PET-OMat-S (machine-learned potential) predicts that SnPb5SeS5 [Pm] has a bulk modulus K of 40 GPa. DFT-PBEsol gives SrAu₂Zn₂ [I4/mmm, tetragonal] a bulk modulus K of 75 GPa.